Calculated properties

rock-salt scandium monosulfide was studied in WC, where its density of states within about 0.4 eV of the Fermi level equals 0.491 states/eV per atom.